amorphous Si3N4 surface with 4.3 NH2 nm⁻² and 4.3 NH nm⁻², reaction N-H* + Si3H8 → N-SiH(SiH3)2* + H2, 1.16 nm² cell, gas at 10 Pa / transition-state theory on optB88-vdW//r2SCAN+rVV10 (remark: r2SCAN+rVV10 missed its lab check on sticking probabilities; a higher saddle may lie on the way; a lower path may exist; its edge-sharing tetrahedra may be unusually reactive; one patch of a glass that a learned potential made; the slab has a lower form; with estimated vibrations) / log10 of the rate constant from the adsorbed state in s⁻¹ at 250 °C -2.1